Simulation summary

a Σ5(310) grain boundary in Cu, second form, with O in hole 3 | r²SCAN (our DFT code, on a learned potential's structure, lead ang: 30, transmission mesh ang: 160) | specific resistance AR: 0.777 fΩ m²
Σ13(134) GB of Mo (one V_Mo each at the loosely and tightly packed sites) | LDA (SIESTA, on a learned potential's structure, single-ζ) | specific resistance AR: 0.723 fΩ m²